{"compound": "missing O atom near the interface of amorphous HfO2 with amorphous InGaZn4O7", "system": "0.8 Å into the amorphous HfO2 from interface 2, at a site bonded to 3 Hf", "method": "DFT (r2SCAN)", "remark": "one site in one model; shallow levels aren't counted; the defect moves or rebonds away from this site; a lower structure may be missing", "charge state stable throughout the band gap of amorphous InGaZn4O7 [e]": 2}
{"compound": "TiO2:Ge (rutile, 1 Ge_Ti in 8 f.u.)", "system": "(101) film clamped to the lattice of MoO2, space group P1, the ideal rutile cell's axes", "method": "r2SCAN+rVV10", "remark": "not checked against measurements; the cell is polar, so this may be a frozen ferroelectric's response; undoped rutile TiO2 comes out much too soft; includes local shifts around the defects", "P_ionic from formal oxidation states [μC/cm²]": 2.9}
{"compound": "SiH2Cl2 adsorbed on Si-terminated C54-TiSi2(111) precovered with 3.7 N(CH3)2 per nm²", "system": "1.36 nm² cell", "method": "optB88-vdW//rev-vdW-DF2", "remark": "the same calculation in rev-vdW-DF2 missed its lab check on clean surfaces; an adsorbed state may be short-lived; it may split as it lands; it binds differently on the clean surface", "weakening of adsorption relative to the clean surface (positive if weaker) [eV]": -0.06}
{"compound": "amorphous Si3N4 with 4.3 NH2 and 4.3 NH per nm²", "system": "PCl3 adsorbed, 1.16 nm² cell", "method": "transition-state theory on rev-vdW-DF2//r2SCAN+rVV10", "remark": "not checked against measurements; one patch of a glass that a learned potential made; the adsorbed molecule has a nearly broken bond; the slab has a lower form", "Arrhenius E_des for intact molecular desorption at 250 °C [eV]": 0.75, "log10 of the rate coefficient for molecular desorption in s⁻¹ at 150 °C": 7.9, "log10 of the rate coefficient for molecular desorption in s⁻¹ at 250 °C": 9.6, "log10 of the rate coefficient for molecular desorption in s⁻¹ at 350 °C": 10.8, "log10 of the rate coefficient for molecular desorption in s⁻¹ at 450 °C": 11.6}
{"compound": "amorphous indium gallium oxide with an atomic In:Ga ratio of 3:1", "system": "In atom (bonded to 5 O; to 6 O without the defect; 2.59 Å from the defect) at an O vacancy holding one H (charge -1; as H on metal; the missing O was bonded to 3 In and 1 Ga; nearest metals Ga at 1.3 Å, In at 1.7 Å, In at 2.6 Å, In at 2.6 Å and In at 3.7 Å)", "method": "DFT (r2SCAN)", "remark": "such values missed their lab check, which had only other elements; a learned potential made the glass; metals trap two of the electrons, and in HSE06 such forms are almost never as stable as charge +1", "indium-115 quadrupolar coupling C_Q [MHz]": -149, "EFG tensor asymmetry": 0.85}
{"compound": "pair of neutral Zn and Bi atoms in vacuum", "system": "lowest electronic state found, relative to the separate atoms", "method": "scalar-relativistic Hartree-Fock", "remark": "not checked against measurements", "interaction energy at a separation of 0.8 Å [eV]": 549.8, "interaction energy at a separation of 0.9 Å [eV]": 341.8, "interaction energy at a separation of 1 Å [eV]": 214.1}
{"compound": "Si(100)-(2×1):H with one H per dimer atom", "system": "reaction Si-H* + MoO2Br2 → Si-Br* + MoHO2Br, 1.18 nm² cell, gas at 10 Pa", "method": "transition-state theory on HSE06-D3(BJ)//r2SCAN+rVV10", "remark": "r2SCAN+rVV10 missed its lab check on sticking probabilities; with estimated vibrations", "log k (base 10, k in s⁻¹) for the surface reaction from the adsorbed state at 250 °C": 2.8}
{"compound": "ScF3(100), fivefold site", "system": "reaction Sc* + 3 F* + H(Me2amd)(g) → Sc vacancy + ScF2(Me2amd)(g) + HF(g) (Me2amd = N,N'-dimethylacetamidinate) at a top Sc atom (originally bonded to 5 F), 1.62 nm² cell", "method": "r2SCAN+rVV10", "remark": "this method missed its lab check on which materials etch; the vacancy's form may be peculiar to r2SCAN+rVV10", "overall ΔE per removed atom [eV]": 5.31}
{"compound": "H2S-covered zinc-blende ZnS(110) (one molecule per topmost Zn, degree of dissociation into SH and H equal to 1/3)", "system": "band of the torsion of SH bonded to Zn (mixed with the torsion of SH2 bonded to Zn; the lower in wavenumber of 2 such; one mode per cell), 1.2 nm² cell", "method": "r2SCAN+rVV10", "contribution of the assigned motion to the band [%]": 69}
{"compound": "rutile-structured TiO2 with 2 yttrium substituted for titanium and 1 missing oxygen atom per 8 formula units", "system": "lowest arrangement found, stress-free, space group Imm2, the ideal rutile cell's axes a ≤ b", "method": "PBEsol on r2SCAN+rVV10 geometries", "remark": "this method missed its lab check", "clamped-ion permittivity ε∞,a": 5.34, "b-axis optical permittivity": 5.34, "optical dielectric constant along the c axis": 5.90}
{"compound": "CHNH2 on Al/Ni-terminated NiAl(110)", "method": "r2SCAN+rVV10//rev-vdW-DF2", "remark": "the same calculation in rev-vdW-DF2 missed its lab check", "E_f [CH4(g)/NH3(g)/H2(g) reference] [eV]": 1.50}
{"compound": "Mo(110) (clean surface)", "system": "reaction SiMe2(NMe2)2 → SiMe2(NMe2)* + NMe2* (SiMe2(NMe2)2 = bis(dimethylamino)dimethylsilane), 1.12 nm² cell", "method": "r2SCAN+rVV10", "remark": "crowded by its periodic images", "Si–N separation at the saddle point for the bond that breaks [angstrom]": 2.41, "TS imaginary frequency (lower bound) [cm^-1]": 92}